crystal & symmetry & method & F 2p electron count per atom (filled states) & mean energy of the filled fluorine 2p states measured from the valence band edge [eV] \\
\hline
trigonal MgZnSnF$_{6}$ & P312 & DFT-r2SCAN & 5.7 & -4.18 \\